At the r²SCAN level, Sc$_2$Co$_3$Ir [P6$_3$/mmc] shows a NN Co–Co separation of 2.35 angstrom, a Co–Ir nearest-neighbor distance of 2.57 angstrom and a Sc–Ir nearest-neighbor distance of 2.85 angstrom.